Calculated properties

| Crystal | Symmetry | Case | Theory | Remark | Magnetic moment per atom [μB per atom] |
|---|---|---|---|---|---|
| RuCo(1 1 0) | #123 | 7.2 Å slab | PBEsol | doubtful | 0.22 |
| Fe3NiB2 | Fmm2 | - | PBEsol | - | 0.97 |